{"formula": "Sr2TiSnO6", "sg": "P4mm", "case": "+1.5% biaxial strain in the (001) plane", "xc": "LDA", "remark": "doubtful", "electron effective mass [mₑ]": 2.97}
{"formula": "Sr2TiZrO6", "sg": "P4/mmm", "xc": "PBEsol", "remark": "doubtful", "electron effective mass [mₑ]": 0.65}
{"formula": "Li4TiCO6", "sg": "C2", "case": "-3% biaxial strain in the (001) plane, other dimensions held", "xc": "PBEsol", "remark": "doubtful", "electron effective mass [mₑ]": 2.41}
{"formula": "ordered Zr₀.₇₅Ti₀.₂₅O₂", "sg": "I-42m, no. 121", "xc": "PBEsol", "remark": "doubtful", "electron effective mass [mₑ]": 1.46}
{"formula": "ordered Hf₀.₂₅Zr₀.₇₅O₂", "sg": "C222, no. 21", "xc": "PBEsol", "electron effective mass [mₑ]": 0.61}
{"formula": "Ga₄MgCdO₈", "sg": "F-43m, no. 216", "case": "under biaxial strain of +1% in the (001) plane", "xc": "PBEsol", "electron effective mass [mₑ]": 0.24}
{"formula": "lead titanate", "sg": "Amm2, no. 38", "xc": "PBEsol", "electron effective mass [mₑ]": 0.81}
{"formula": "chalcopyrite BeSiN2", "sg": "I-42d", "case": "-0.8% uniaxial strain along [001]", "xc": "mBJ", "electron effective mass [mₑ]": 0.39}
{"formula": "Al₃PAs₂", "sg": "P3m1, no. 156", "xc": "PBE+D2", "electron effective mass [mₑ]": 0.32}
{"formula": "Al₂GaInN₄", "sg": "P3m1, no. 156", "case": "under biaxial strain of -1% in the (11-20) plane", "xc": "PBEsol", "electron effective mass [mₑ]": 0.23}
{"formula": "ordered Hf₀.₅Zr₀.₅O₂", "sg": "Pc, no. 7", "case": "uniaxial ε_[001] = +1%, ε_⊥ = 0", "xc": "PBE", "remark": "doubtful: differences from other cells or methods may come from unequal k-meshes, smearings or other settings", "electron effective mass [mₑ]": 1.82}
{"formula": "TaSbO₅", "sg": "P1, no. 1", "case": "P1 chemical order, 67% hetero-pairs", "xc": "PBEsol", "electron effective mass [mₑ]": 0.50}
{"formula": "AgNaCl₂", "sg": "P-3m1, no. 164", "case": "under biaxial strain of -2.25% in the (0001) plane", "xc": "LDA", "electron effective mass [mₑ]": 0.37}
{"formula": "TlAgTeO₃", "sg": "Iba2, no. 45", "case": "under +2.25% shear between [100] and [010]", "xc": "r2SCAN", "electron effective mass [mₑ]": 0.57}
{"formula": "ordered W₀.₅Mo₀.₅O₃", "sg": "P2₁/m, no. 11", "case": "ε_[001] = -2%, uniaxial", "xc": "rev-vdW-DF2", "electron effective mass [mₑ]": 0.53}
{"formula": "SnSSe", "sg": "Cc", "case": "+1.6% uniaxial strain along [010]", "xc": "PBEsol", "electron effective mass [mₑ]": 0.23}
{"formula": "demicheleite-(Cl) (bismuth sulfochloride)", "xc": "PBE+D3(BJ)", "electron effective mass [mₑ]": 0.79}
{"formula": "MnPbCl₂I₂", "case": "sheet, biaxially strained in plane by +4.8%", "xc": "PBEsol+U", "electron effective mass [mₑ]": 0.42}
{"formula": "wurtzite cadmium sulfide", "case": "under +4.5% shear between [11-20] and [0001]", "xc": "r2SCAN", "electron effective mass [mₑ]": 0.16, "experiment": "unstrained CdS (hexagonal, P63mc): electron mass = 0.21 m_e"}
{"formula": "SnZrHf₂O₈", "sg": "P-4m2, no. 115", "xc": "PBEsol", "electron effective mass [mₑ]": 0.45}
{"formula": "ScInAsCl", "sg": "R3m, no. 160", "case": "at a pressure of 4 GPa", "xc": "rev-vdW-DF2", "electron effective mass [mₑ]": 1.25}
{"formula": "Mo₃WS₆Se₂", "sg": "Cm, no. 8", "case": "at a pressure of 6 GPa", "xc": "PBE", "remark": "doubtful", "electron effective mass [mₑ]": 0.50}
{"formula": "hafnium silicate", "sg": "I4₁/amd, no. 141", "xc": "PBEsol", "remark": "doubtful", "electron effective mass [mₑ]": 2.99}
{"formula": "titanium dioxide", "sg": "P3₂21, no. 154", "xc": "PBE", "electron effective mass [mₑ]": 1.19, "experiment": "TiO2 (anatase, I41/amd): electron mass = 1 m_e (smallest effective mass, slightly oxygen-deficient)"}